First-principles data

Hf₂Ag₂ZnF₁₄ (space group C2/m) was studied in r²SCAN, where its formation energy per atom equals -3.01 eV per atom.
Within SevenNet-l3i5 (machine-learned potential), Ca9Te2SeC9 (space group P-62m) is found to have a formation energy per atom of -0.60 eV per atom.
Within r2SCAN+SOC, Ti₄GaSiC₂ (space group P6̄m2) is found to have a volume of 13.2 Å3/atom.
Within GGA-PBEsol, Na2InGaTe4 (space group Amm2) (remark: without LO-TO splitting) is found to have a highest-frequency Γ mode without LO–TO splitting of 217 1/cm.